DFT results

Crystal	Space group	Method	Calculated band gap [eV]
ZnWN2	P3m1	HSE06	0.51
LiZnAsSe4	#82	HSEsol	2.05
SrLaCu2O4	#51	HSE06	2.80
CaNiN2	#49	r²SCAN	0.00
Ti2Ni3Bi3	#2	r²SCAN+rVV10	0.00
PbSnSe2	R-3m	HSE06 with spin-orbit coupling	0.14
Ba2LaTaO6	#225	r²SCAN	4.06
Ga4O3	Pbca	r²SCAN	0.00
TiMoCo2Ge2	#122	HSE06	1.33
Sr2CrOsO6	#87	r²SCAN+U	0.84
CuCr4VS8	#216	HSE06	1.41
BeTa2O6	R32	HSE06	4.81